At the r2SCAN meta-GGA level, an O atom (bonded to 1 In, 1 Ga and 1 Zn; 2.69 Å from the defect) at an O vacancy holding one H (charge -1; as H on metal; the missing O was bonded to 2 In, 1 Ga and 1 Zn; nearest metals Ga at 1.8 Å, Zn at 1.9 Å, In at 2.3 Å, In at 3.5 Å and In at 3.6 Å) in a-InGaZnO4 model prepared by cooling at 270 K/ps (remark: not checked against measurements; a learned potential made the glass; metals trap two of the electrons, and in HSE06 such forms are almost never as stable as charge +1; includes a lasting rearrangement of the glass; without the cell's charged background, about 0.2 eV higher per unit of positive charge; with the core hole its sign may differ) shows an O 1s binding energy shift in the initial-state approximation, relative to the O mean in the pristine film of -0.31 eV and an initial-state ΔBE(O 1s) vs. the same atom without the defect of -0.04 eV.